tetragonal KNbO3 (+1.8% shear strain between [110] and [001]) was studied in WC (remark: doubtful: the cells may differ in a second way, such as a distortion that only some of them made, so their differences needn't come from the stated change), where its electron effective mass m* equals 0.52 mₑ.
thortveitite-type In2Si2O7 (at 3 GPa) was studied in HSE06, where its electron effective mass m* equals 0.38 mₑ.